Simulation summary

r2SCAN+rVV10 gives CrTa2S6 (space group C2/m) a stiffness coefficient c11 of 46.9 GPa, a stiffness coefficient c12 of 19.5 GPa, a stiffness coefficient c13 of 41.9 GPa, a stiffness coefficient c22 of 166 GPa, a stiffness coefficient c23 of 21.2 GPa and a stiffness coefficient c33 of 70.1 GPa.
DFT (r2SCAN) predicts that RhPd2Bi4 (space group C2/m) has an electronic DOS at the Fermi energy of 0.45 per eV per atom.
hybrid DFT (HSE06) gives CdZnO2 (space group P-4m2) a calculated energy band gap of 1.4 eV.
r2SCAN shifted to the HSE06 gap gives FrIrF6 (space group C2/m) a RI (long-wavelength limit) of 1.62, an ion-clamped dielectric constant of 2.64, a n at 589 nm of 1.40, a birefringence in the long-wavelength limit of 0.018, a Δn(589 nm) of 0.378 and a direct absorption edge (α = 1 μm⁻¹) of 1.99 eV.
r2SCAN+rVV10 gives K3GdAs2S8 (space group C2/c) a stiffness coefficient c44 of 8.0 GPa, a stiffness coefficient c55 of 14.6 GPa, a stiffness coefficient c66 of 10.0 GPa, a stiffness coefficient c15 of 3.5 GPa, a stiffness coefficient c25 of 1.9 GPa and a stiffness coefficient c35 of 10.6 GPa.
r2SCAN+rVV10 predicts that Sr4P (space group Fdd2) has a dNN(Sr–P) of 2.98 Å.
DFT (r2SCAN) predicts that Ba2Au6ZnBi (space group C2/m) has an interband contribution to ε2 at 0.5 eV of 59, an interband contribution to ε2 at 0.75 eV of 37, an interband contribution to ε2 at 1 eV of 28, an interband contribution to ε2 at 1.25 eV of 31, an interband contribution to ε2 at 1.5 eV of 28 and an interband contribution to ε2 at 2 eV of 14.
DFT (r2SCAN) predicts that Ca2IrO4 (space group P-62m) has an average Ca Bader charge of 1.56 e, an average Ir Bader charge of 1.66 e and an average O Bader charge of -1.19 e.